Within DFT-LDA, neutral antisite tin on the nickel sublattice in Y₅Ni₂Sn (space group Fmmm) (pure-element reservoirs, 32-atom supercell) (remark: doubtful: it includes the strain energy of another functional's geometry) is found to have a ΔE_f of -1.54 eV. A neutral missing gallium atom (next to 4 As) in ordered In₀.₅Ga₀.₅As₀.₇₅Sb₀.₂₅ (space group Pmm2) (pure-element reservoirs, 32-atom supercell) was studied in SCAN+rVV10 (remark: doubtful: it includes the strain energy of another functional's geometry), where its ΔE_f equals 2.68 eV.